HfSiO4 (space group I41/amd), La on Hf's site next to Y on Hf's site, in its lowest form at each charge / DD-r2SCAN (remark: the supercell may bias an open shell's anisotropy; not checked against measurements) / lowest principal value of the elastic dipole (positive if it expands the crystal) (charge -1, Fermi level at the valence band top): 37.8 eV / middle principal value of the elastic dipole (positive if it expands the crystal) (charge -1, Fermi level at the valence band top): 40.9 eV / highest principal value of the elastic dipole (positive if it expands the crystal) (charge -1, Fermi level at the valence band top): 46.8 eV
added Rh atom in a-Si4O5N2, mean over cells' lowest sites / r2SCAN (remark: not checked against measurements; a learned potential made the glass; inside a band) / transition level above valence band (+3/+2): -1.23 eV
a-In–Ga–Zn–O with cation ratio In:Ga:Zn = 10:1:1, Zn atom (neighbours O at 1.93, 1.93, 1.96 and 2.08 Å; nearest metal In at 2.95 Å; 2.21 Å from the defect) at an O vacancy (charge +2; the missing O was bonded to 3 In and 1 Zn; nearest metals In at 2.0 Å, Zn at 2.2 Å, In at 2.2 Å, In at 2.9 Å and Zn at 3.1 Å) / LAK on r2SCAN geometries (remark: such values missed their lab check; a learned potential made the glass; includes a lasting rearrangement of the glass) / quadrupole coupling C_Q of ⁶⁷Zn: 22.4 MHz / field-gradient asymmetry η: 0.64
sublimation Mg2(C8H11N2)2(tBu)2(s) → Mg2(C8H11N2)2(tBu)2(g) (C8H11N2 has SMILES CC(C)N=Cc1ccc[n-]1), molecular crystal, space group P-1, 1 formula unit per primitive cell / r2SCAN+rVV10//rev-vdW-DF2 (remark: the same calculation in rev-vdW-DF2 missed its lab check on differences between like compounds) / static sublimation energy (no vibrations): 174.1 kJ/mol / sublimation enthalpy at 298 K: 169.6 kJ/mol
reaction HF + Ti(OH)3(OSiF3) → SiF4 + Ti(OH)4 in aqueous solution, undissociated molecules at 1 mol/L in pure water, no explicit solvent / DLPNO-CCSD(T)/CBS//B3LYP-D4 plus ωB97M-V/SMD solvation (remark: checked against only a few measurements; the continuum hydrates HF too weakly) / Gibbs energy of reaction at 25 °C: 4.2 kJ/mol
α-quartz silica, defect pair of substitutional magnesium on the silicon site and substitutional tin on the silicon site, charge -1, spin 1/2, about C1 symmetry, nucleus: O with 1 Sn at 1.93 Å and 1 Mg at 2.01 Å, with the most spin / DD-PBE0 on HSE06 geometries (remark: HSE06, which gave the structure, may spread the hole too far) / isotropic ¹⁷O hyperfine coupling a: -69.7 MHz / axial ¹⁷O hyperfine coupling b (A∥ = a + 2b): -111 MHz / quadrupole coupling eQVzz/h of ¹⁷O: 10.9 MHz / net spin on the atom (in its Voronoi cell): 0.736 electrons
luzonite-type Ga0.75Al0.25As, substitutional nickel on the gallium site, an ordered alloy / r2SCAN / Bader charge of the Ni atom (defect charge 0): 0.38 e / Bader charge of the Ni atom (defect charge -1): 0.39 e / Bader charge of the Ni atom (defect charge -2): 0.20 e
a-InZnO (In:Zn = 2:1), Zn atom (bonded to 4 O; 3.17 Å from the defect) at an O vacancy holding two H (charge +2; as one H on metal and a hydroxyl; the missing O was bonded to 4 In; nearest metals In at 2.1 Å, In at 2.3 Å, In at 2.3 Å, In at 2.7 Å and Zn at 3.7 Å) / LAK on r2SCAN geometries (remark: such values missed their lab check; a learned potential made the glass) / quadrupole coupling C_Q of ⁶⁷Zn: 28.0 MHz
non-crystalline HfO2 layer over a non-crystalline In3GaZn2O8 underlayer, O vacancy with added 2 H (charge +2; 0.4 Å into the amorphous In3GaZn2O8 from the interface; nearest its centre are H at 1.3 Å, O at 1.8 Å and Ga at 1.9 Å) in a stack / PBEsol on HSE06 geometries (remark: atoms' shifts narrowly missed their lab check; one small model of the interface) / initial-state O 1s binding-energy shift caused by the defect (one atom 3.0 Å from the defect's centre): 0.37 eV / initial-state Hf 4f binding-energy shift caused by the defect (one atom 3.1 Å from the defect's centre): 0.47 eV / initial-state O 1s binding-energy shift caused by the defect (one atom 3.1 Å from the defect's centre): 0.42 eV / initial-state In 3d binding-energy shift caused by the defect (one atom 3.2 Å from the defect's centre): 0.40 eV / initial-state O 1s binding-energy shift caused by the defect (one atom 3.3 Å from the defect's centre): 1.50 eV / initial-state O 1s binding-energy shift caused by the defect (one atom 3.5 Å from the defect's centre): 0.41 eV
Si(100)-(2×1) with the dangling bond of every dimer atom saturated by one F, N atom (bonded to 2 C and Hf; N-C 1.45 Å, N-Hf 2.00 Å) of intact adsorbed HfCp(NMe2)3, coverage 0.85 per nm² / r2SCAN ΔSCF on r2SCAN+rVV10 geometries (remark: its lab check passed, but had no case like this; partly dissociated, with a bond stretched by over 18%; at best metastable, as a reacted form is lower) / core-level N 1s binding energy (from the vacuum level of the adsorbate-free surface, calibrated to one measured line): 403.98 eV
wurtzite AlN (space group P63mc), Hf on Al's site next to Hf on Al's site, charge +1, spin 1/2, about Cs symmetry, nucleus: Al with 4 N at 1.88 to 1.89 Å, 3.19 Å from the atom with the most spin, mean of 2 alike / PBEsol on HSE06 geometries (remark: the isotropic part lacks core polarization) / isotropic ²⁷Al hyperfine coupling a: 16.4 MHz / axial ²⁷Al hyperfine coupling b (A∥ = a + 2b): 0.77 MHz
adsorbed ZrCl4 on bare Ag(111), coverage 0.87 per nm², intact / r2SCAN+rVV10 (remark: this method missed its lab check) / adsorption energy (negative if bound): -0.84 eV
Rh(CO)/RhAl(110) adsorption system (Al/Rh-terminated, 5.9 Al(CH3)/nm² preadsorbed), 1.01 nm² cell / optB88-vdW//rev-vdW-DF2 (remark: the same calculation in rev-vdW-DF2 missed its lab check on clean surfaces) / formation energy (against Rh(s), CH4(g), H2O(g) and H2(g)): -0.36 eV / change in adsorption energy from the clean surface (positive if weaker): -1.93 eV
SiH2(GeH3)-H cluster modelling SiGe, with its Si-H bond oxidized by H2O2 + HF in aqueous solution, 3 further explicit waters, etchant at 1 mol/L, its parts already together, multistep oxidation / ωB97M-V/C-PCM//B3LYP-D4 (remark: this method missed its lab check; the change with temperature is unreliable) / log10 of the Eyring rate per bond in s⁻¹ (80 °C, 1 mol/L of preassociated etchant): -9.6
amorphous In-Ga oxide (In:Ga = 2:1), mean spectrum of 8 random O atoms, defect-free, quenched sample 7, 1 eV broadening, energy scale calibrated to ZnO's measured peak / r2SCAN with a full core hole (remark: not checked against measurements; a learned potential made the glass) / peak cross-section of the O K-edge absorption (1st of 2 peaks): 1.01 Mb / peak cross-section of the O K-edge absorption (2nd of 2 peaks): 0.72 Mb
Ru1 Ti1 (space group Pm-3m), cleavage on the (111) plane, cut between atomic planes 0.89 Å apart, with Ti outermost on one side and Ru on the other / r2SCAN / density of broken bonds: 73.7 per nm² / longitudinal elastic stiffness along the plane's normal: 354 GPa